{"formula": "gaseous GaCl3(C2H4)", "case": "name: trichloro(ethylene)gallium", "xc": "ωB97M-V//ωB97X-D3(BJ)", "C(2p) character of the attached electron's orbital at the anion's equilibrium geometry [%]": 80, "Cl(3p) character of the attached electron's orbital at the anion's equilibrium geometry [%]": 7, "Ga(4s) character of the attached electron's orbital at the anion's equilibrium geometry [%]": 5, "rms radius of the added electron's orbital at the anion equilibrium geometry [Å]": 1.9}
{"formula": "gaseous AlH3(py)", "case": "name: trihydrido(pyridine)aluminium", "xc": "ωB97M-V//ωB97X-D3(BJ)", "C(2p) character of the attached electron's orbital at the anion's equilibrium geometry [%]": 72, "N(2p) character of the attached electron's orbital at the anion's equilibrium geometry [%]": 24, "rms radius of the added electron's orbital at the anion equilibrium geometry [Å]": 2.0}
{"formula": "gaseous HfF4(py)", "case": "name: tetrafluoro(pyridine)hafnium", "xc": "ωB97M-V//ωB97X-D3(BJ)", "C(2p) character of the attached electron's orbital at the anion's equilibrium geometry [%]": 73, "N(2p) character of the attached electron's orbital at the anion's equilibrium geometry [%]": 20, "rms radius of the added electron's orbital at the anion equilibrium geometry [Å]": 2.0}
{"formula": "gaseous Rh(hfac)(CO)2", "case": "name: dicarbonyl(hexafluoroacetylacetonato)rhodium", "xc": "ωB97M-V//ωB97X-D3(BJ)", "C(2p) character of the attached electron's orbital at the anion's equilibrium geometry [%]": 60, "O(2p) character of the attached electron's orbital at the anion's equilibrium geometry [%]": 30, "F(2p) character of the attached electron's orbital at the anion's equilibrium geometry [%]": 4, "rms radius of the added electron's orbital at the anion equilibrium geometry [Å]": 2.0}
{"formula": "gaseous Cu(acac)(CO)", "case": "name: (acetylacetonato)(carbonyl)copper", "xc": "ωB97M-V//ωB97X-D3(BJ)", "remark": "the ion is at best metastable", "C(2p) character of the attached electron's orbital at the anion's equilibrium geometry [%]": 61, "O(2p) character of the attached electron's orbital at the anion's equilibrium geometry [%]": 21, "proportion of the additional electron's orbital in the relaxed negative ion not described by the free atoms' occupied shells [%]": 12, "rms radius of the added electron's orbital at the anion equilibrium geometry [Å]": 1.9}
{"formula": "gaseous IrCp(CO)(py)", "case": "name: carbonyl(cyclopentadienyl)(pyridine)iridium", "xc": "ωB97M-V//ωB97X-D3(BJ)", "C(2p) character of the attached electron's orbital at the anion's equilibrium geometry [%]": 69, "N(2p) character of the attached electron's orbital at the anion's equilibrium geometry [%]": 26, "rms radius of the added electron's orbital at the anion equilibrium geometry [Å]": 2.1}
{"formula": "gaseous c-C5F10", "case": "name: decafluorocyclopentane", "xc": "ωB97M-V//ωB97X-D3(BJ)", "C(2p) character of the attached electron's orbital at the anion's equilibrium geometry [%]": 52, "F(2p) character of the attached electron's orbital at the anion's equilibrium geometry [%]": 32, "F(2s) character of the attached electron's orbital at the anion's equilibrium geometry [%]": 8, "proportion of the additional electron's orbital in the relaxed negative ion not described by the free atoms' occupied shells [%]": 9, "rms radius of the added electron's orbital at the anion equilibrium geometry [Å]": 2.0}
{"formula": "gaseous HfCl3(Me-amd)", "case": "name: trichloro(N,N'-dimethylacetamidinato)hafnium", "xc": "ωB97M-V//ωB97X-D3(BJ)", "C(2p) character of the attached electron's orbital at the anion's equilibrium geometry [%]": 44, "N(2p) character of the attached electron's orbital at the anion's equilibrium geometry [%]": 20, "Hf(5d) character of the attached electron's orbital at the anion's equilibrium geometry [%]": 11, "H(1s) character of the attached electron's orbital at the anion's equilibrium geometry [%]": 9, "C(2s) character of the attached electron's orbital at the anion's equilibrium geometry [%]": 5, "proportion of the additional electron's orbital in the relaxed negative ion not described by the free atoms' occupied shells [%]": 8}
{"formula": "gaseous SiH3(NCO)", "case": "name: (isocyanato)silane", "xc": "ωB97M-V//ωB97X-D3(BJ)", "remark": "the ion is at best metastable", "C(2p) character of the attached electron's orbital at the anion's equilibrium geometry [%]": 27, "O(2p) character of the attached electron's orbital at the anion's equilibrium geometry [%]": 21, "N(2p) character of the attached electron's orbital at the anion's equilibrium geometry [%]": 19, "C(2s) character of the attached electron's orbital at the anion's equilibrium geometry [%]": 15, "proportion of the additional electron's orbital in the relaxed negative ion not described by the free atoms' occupied shells [%]": 14, "rms radius of the added electron's orbital at the anion equilibrium geometry [Å]": 1.8}
{"formula": "gaseous BMe2(O2CH)", "case": "name: (formato)dimethylborane", "xc": "ωB97M-V//ωB97X-D3(BJ)", "remark": "the ion is at best metastable", "C(2p) character of the attached electron's orbital at the anion's equilibrium geometry [%]": 51, "O(2p) character of the attached electron's orbital at the anion's equilibrium geometry [%]": 33, "C(2s) character of the attached electron's orbital at the anion's equilibrium geometry [%]": 7, "H(1s) character of the attached electron's orbital at the anion's equilibrium geometry [%]": 5, "rms radius of the added electron's orbital at the anion equilibrium geometry [Å]": 1.6}
{"formula": "gaseous Mo(CO)4(CNMe)", "case": "name: tetracarbonyl(methyl isocyanide)molybdenum", "xc": "ωB97M-V//ωB97X-D3(BJ)", "C(2p) character of the attached electron's orbital at the anion's equilibrium geometry [%]": 49, "Mo(4d) character of the attached electron's orbital at the anion's equilibrium geometry [%]": 20, "O(2p) character of the attached electron's orbital at the anion's equilibrium geometry [%]": 12, "N(2p) character of the attached electron's orbital at the anion's equilibrium geometry [%]": 5, "proportion of the additional electron's orbital in the relaxed negative ion not described by the free atoms' occupied shells [%]": 6, "rms radius of the added electron's orbital at the anion equilibrium geometry [Å]": 2.3}
{"formula": "gaseous PhCOOH", "case": "name: benzoic acid", "xc": "ωB97M-V//ωB97X-D3(BJ)", "C(2p) character of the attached electron's orbital at the anion's equilibrium geometry [%]": 80, "O(2p) character of the attached electron's orbital at the anion's equilibrium geometry [%]": 15, "proportion of the additional electron's orbital in the relaxed negative ion not described by the free atoms' occupied shells [%]": 5, "rms radius of the added electron's orbital at the anion equilibrium geometry [Å]": 2.4}
{"formula": "gaseous EtCp", "case": "name: ethylcyclopentadienyl radical", "xc": "ωB97M-V//ωB97X-D3(BJ)", "C(2p) character of the attached electron's orbital at the anion's equilibrium geometry [%]": 97, "rms radius of the added electron's orbital at the anion equilibrium geometry [Å]": 1.9}
{"formula": "gaseous CHF2CF2", "case": "name: 1,1,2,2-tetrafluoroethyl radical", "xc": "ωB97M-V//ωB97X-D3(BJ)", "C(2p) character of the attached electron's orbital at the anion's equilibrium geometry [%]": 52, "C(2s) character of the attached electron's orbital at the anion's equilibrium geometry [%]": 20, "F(2p) character of the attached electron's orbital at the anion's equilibrium geometry [%]": 17, "H(1s) character of the attached electron's orbital at the anion's equilibrium geometry [%]": 5, "proportion of the additional electron's orbital in the relaxed negative ion not described by the free atoms' occupied shells [%]": 6, "rms radius of the added electron's orbital at the anion equilibrium geometry [Å]": 1.4}
{"formula": "gaseous dmp", "case": "name: 3-dimethylaminopropyl radical", "xc": "ωB97M-V//ωB97X-D3(BJ)", "C(2p) character of the attached electron's orbital at the anion's equilibrium geometry [%]": 82, "C(2s) character of the attached electron's orbital at the anion's equilibrium geometry [%]": 8, "H(1s) character of the attached electron's orbital at the anion's equilibrium geometry [%]": 6, "rms radius of the added electron's orbital at the anion equilibrium geometry [Å]": 1.6}
{"formula": "gaseous Si(OMe)3(O2CH)", "case": "name: (formato)trimethoxysilane", "xc": "ωB97M-V//ωB97X-D3(BJ)", "remark": "the ion is at best metastable", "C(2p) character of the attached electron's orbital at the anion's equilibrium geometry [%]": 52, "O(2p) character of the attached electron's orbital at the anion's equilibrium geometry [%]": 31, "C(2s) character of the attached electron's orbital at the anion's equilibrium geometry [%]": 6, "rms radius of the added electron's orbital at the anion equilibrium geometry [Å]": 1.5}
{"formula": "gaseous CBr2I", "case": "name: dibromoiodomethyl radical", "xc": "ωB97M-V//ωB97X-D3(BJ)", "C(2p) character of the attached electron's orbital at the anion's equilibrium geometry [%]": 35, "Br(4p) character of the attached electron's orbital at the anion's equilibrium geometry [%]": 26, "C(2s) character of the attached electron's orbital at the anion's equilibrium geometry [%]": 19, "I(5p) character of the attached electron's orbital at the anion's equilibrium geometry [%]": 17, "rms radius of the added electron's orbital at the anion equilibrium geometry [Å]": 2.0}
{"formula": "gaseous InMe3(CO)", "case": "name: carbonyltrimethylindium", "xc": "ωB97M-V//ωB97X-D3(BJ)", "C(2p) character of the attached electron's orbital at the anion's equilibrium geometry [%]": 62, "O(2p) character of the attached electron's orbital at the anion's equilibrium geometry [%]": 24, "proportion of the additional electron's orbital in the relaxed negative ion not described by the free atoms' occupied shells [%]": 7, "rms radius of the added electron's orbital at the anion equilibrium geometry [Å]": 1.9}
{"formula": "gaseous Cu(CO)3", "case": "name: tricarbonylcopper", "xc": "ωB97M-V//ωB97X-D3(BJ)", "C(2p) character of the attached electron's orbital at the anion's equilibrium geometry [%]": 64, "O(2p) character of the attached electron's orbital at the anion's equilibrium geometry [%]": 23, "proportion of the additional electron's orbital in the relaxed negative ion not described by the free atoms' occupied shells [%]": 13, "rms radius of the added electron's orbital at the anion equilibrium geometry [Å]": 2.4}
{"formula": "gaseous GeMe3(NCO)", "case": "name: (isocyanato)trimethylgermane", "xc": "ωB97M-V//ωB97X-D3(BJ)", "remark": "the ion is at best metastable", "C(2p) character of the attached electron's orbital at the anion's equilibrium geometry [%]": 27, "N(2p) character of the attached electron's orbital at the anion's equilibrium geometry [%]": 21, "O(2p) character of the attached electron's orbital at the anion's equilibrium geometry [%]": 20, "C(2s) character of the attached electron's orbital at the anion's equilibrium geometry [%]": 14, "proportion of the additional electron's orbital in the relaxed negative ion not described by the free atoms' occupied shells [%]": 15, "rms radius of the added electron's orbital at the anion equilibrium geometry [Å]": 1.8}
{"formula": "gaseous InF3(py)", "case": "name: trifluoro(pyridine)indium", "xc": "ωB97M-V//ωB97X-D3(BJ)", "C(2p) character of the attached electron's orbital at the anion's equilibrium geometry [%]": 74, "N(2p) character of the attached electron's orbital at the anion's equilibrium geometry [%]": 23, "rms radius of the added electron's orbital at the anion equilibrium geometry [Å]": 2.0}
{"formula": "gaseous HfCl3(acac)", "case": "name: (acetylacetonato)trichlorohafnium", "xc": "ωB97M-V//ωB97X-D3(BJ)", "C(2p) character of the attached electron's orbital at the anion's equilibrium geometry [%]": 66, "O(2p) character of the attached electron's orbital at the anion's equilibrium geometry [%]": 15, "H(1s) character of the attached electron's orbital at the anion's equilibrium geometry [%]": 8, "Hf(5d) character of the attached electron's orbital at the anion's equilibrium geometry [%]": 6, "rms radius of the added electron's orbital at the anion equilibrium geometry [Å]": 2.1}
{"formula": "gaseous BH3(CO)", "case": "name: carbonyltrihydridoboron", "xc": "ωB97M-V//ωB97X-D3(BJ)", "C(2p) character of the attached electron's orbital at the anion's equilibrium geometry [%]": 50, "O(2p) character of the attached electron's orbital at the anion's equilibrium geometry [%]": 26, "H(1s) character of the attached electron's orbital at the anion's equilibrium geometry [%]": 7, "C(2s) character of the attached electron's orbital at the anion's equilibrium geometry [%]": 4, "proportion of the additional electron's orbital in the relaxed negative ion not described by the free atoms' occupied shells [%]": 10, "rms radius of the added electron's orbital at the anion equilibrium geometry [Å]": 1.7}
{"formula": "gaseous Mo(CO)5", "case": "name: pentacarbonylmolybdenum", "xc": "ωB97M-V//ωB97X-D3(BJ)", "C(2p) character of the attached electron's orbital at the anion's equilibrium geometry [%]": 46, "Mo(4d) character of the attached electron's orbital at the anion's equilibrium geometry [%]": 21, "O(2p) character of the attached electron's orbital at the anion's equilibrium geometry [%]": 18, "Mo(5s) character of the attached electron's orbital at the anion's equilibrium geometry [%]": 5, "proportion of the additional electron's orbital in the relaxed negative ion not described by the free atoms' occupied shells [%]": 6, "rms radius of the added electron's orbital at the anion equilibrium geometry [Å]": 2.2}
{"formula": "gaseous SiMe3(NCO)", "case": "name: (isocyanato)trimethylsilane", "xc": "ωB97M-V//ωB97X-D3(BJ)", "remark": "the ion is at best metastable", "C(2p) character of the attached electron's orbital at the anion's equilibrium geometry [%]": 28, "N(2p) character of the attached electron's orbital at the anion's equilibrium geometry [%]": 20, "O(2p) character of the attached electron's orbital at the anion's equilibrium geometry [%]": 20, "C(2s) character of the attached electron's orbital at the anion's equilibrium geometry [%]": 14, "proportion of the additional electron's orbital in the relaxed negative ion not described by the free atoms' occupied shells [%]": 14, "rms radius of the added electron's orbital at the anion equilibrium geometry [Å]": 1.8}
{"formula": "gaseous C5Me5", "case": "name: pentamethylcyclopentadienyl radical", "xc": "ωB97M-V//ωB97X-D3(BJ)", "C(2p) character of the attached electron's orbital at the anion's equilibrium geometry [%]": 89, "H(1s) character of the attached electron's orbital at the anion's equilibrium geometry [%]": 10, "rms radius of the added electron's orbital at the anion equilibrium geometry [Å]": 1.9}
{"formula": "gaseous CH2SH", "case": "name: sulfanylmethyl radical", "xc": "ωB97M-V//ωB97X-D3(BJ)", "C(2p) character of the attached electron's orbital at the anion's equilibrium geometry [%]": 79, "H(1s) character of the attached electron's orbital at the anion's equilibrium geometry [%]": 10, "C(2s) character of the attached electron's orbital at the anion's equilibrium geometry [%]": 6, "rms radius of the added electron's orbital at the anion equilibrium geometry [Å]": 1.6}
{"formula": "gaseous c-C4F8", "case": "name: octafluorocyclobutane", "xc": "ωB97M-V//ωB97X-D3(BJ)", "C(2p) character of the attached electron's orbital at the anion's equilibrium geometry [%]": 50, "F(2p) character of the attached electron's orbital at the anion's equilibrium geometry [%]": 35, "F(2s) character of the attached electron's orbital at the anion's equilibrium geometry [%]": 7, "proportion of the additional electron's orbital in the relaxed negative ion not described by the free atoms' occupied shells [%]": 8, "rms radius of the added electron's orbital at the anion equilibrium geometry [Å]": 1.8}
{"formula": "gaseous LaCl3(C2H4)", "case": "name: trichloro(ethylene)lanthanum", "xc": "ωB97M-V//ωB97X-D3(BJ)", "C(2p) character of the attached electron's orbital at the anion's equilibrium geometry [%]": 68, "La(5d) character of the attached electron's orbital at the anion's equilibrium geometry [%]": 17, "proportion of the additional electron's orbital in the relaxed negative ion not described by the free atoms' occupied shells [%]": 7, "rms radius of the added electron's orbital at the anion equilibrium geometry [Å]": 1.9}
{"formula": "gaseous Ge(OH)(hfac)", "case": "name: (hexafluoroacetylacetonato)(hydroxo)germanium", "xc": "ωB97M-V//ωB97X-D3(BJ)", "C(2p) character of the attached electron's orbital at the anion's equilibrium geometry [%]": 64, "O(2p) character of the attached electron's orbital at the anion's equilibrium geometry [%]": 26, "F(2p) character of the attached electron's orbital at the anion's equilibrium geometry [%]": 5, "rms radius of the added electron's orbital at the anion equilibrium geometry [Å]": 1.9}
{"formula": "gaseous RuCp(SiH3)(CO)2", "case": "name: dicarbonyl(cyclopentadienyl)(silyl)ruthenium", "xc": "ωB97M-V//ωB97X-D3(BJ)", "C(2p) character of the attached electron's orbital at the anion's equilibrium geometry [%]": 37, "Ru(4d) character of the attached electron's orbital at the anion's equilibrium geometry [%]": 32, "O(2p) character of the attached electron's orbital at the anion's equilibrium geometry [%]": 11, "C(2s) character of the attached electron's orbital at the anion's equilibrium geometry [%]": 10, "proportion of the additional electron's orbital in the relaxed negative ion not described by the free atoms' occupied shells [%]": 6, "rms radius of the added electron's orbital at the anion equilibrium geometry [Å]": 2.2}
{"formula": "gaseous c-C3F6", "case": "name: hexafluorocyclopropane", "xc": "ωB97M-V//ωB97X-D3(BJ)", "C(2p) character of the attached electron's orbital at the anion's equilibrium geometry [%]": 49, "F(2p) character of the attached electron's orbital at the anion's equilibrium geometry [%]": 37, "F(2s) character of the attached electron's orbital at the anion's equilibrium geometry [%]": 6, "proportion of the additional electron's orbital in the relaxed negative ion not described by the free atoms' occupied shells [%]": 8, "rms radius of the added electron's orbital at the anion equilibrium geometry [Å]": 1.7}